H adsorbed on free-standing single-layer SnO by r2SCAN+rVV10 (remark: one charge is never the lowest in HSE06 (negative U); such values missed their lab check) => transition level above valence band (+1/0) 1.91 eV, transition level below conduction band (+1/0) 1.51 eV, transition level relative to the vacuum level (+1/0) -3.94 eV, transition level above valence band (0/-1) 1.63 eV, transition level below conduction band (0/-1) 1.78 eV, transition level relative to the vacuum level (0/-1) -4.22 eV
Cu (copper) (space group Fm-3m, No. 225), substrate-free layer, 1.86 nm thick, parallel to the (111) plane, thickness: 9 atomic layers, top-side adsorbate: ordered N at 9 atoms/nm², temperature: 300 K, transport direction: [10-1] by RPBE on rescaled r2SCAN geometries (remark: not checked against measurements) => ballistic conductance per width 17.9 G₀/nm, ballistic conductance per cross-sectional area 0.725 ×10¹⁵ S/m², ratio to the bulk's ballistic conductance per area 0.648, ratio to the bulk's conductivity (at the same constant relaxation time) 0.455, ratio to the clean film's ballistic conductance (along the same crystal direction) 0.642
alpha-arsenic triselenide, carbon dopant on an arsenic site, occupying the 4e lattice site, which has 3 selenium nearest neighbours at 2.42 Å on average, with atoms exchanged with the pure elemental phases by HSE06 (remark: not checked against measurements) => formation energy with Fermi level in mid gap 3.17 eV, most stable charge with Fermi level in mid gap 0.00 e, formation energy with Fermi level at valence band top (charge +1) 2.59 eV, formation energy with Fermi level at valence band top (charge 0) 3.17 eV, formation energy with Fermi level at valence band top (charge -1) 4.66 eV
single Mo atom adsorbed at the B step edge (triangular microfacet) of Ir(111) by PBEsol => energy at the step's foot relative to the terrace -1.002 eV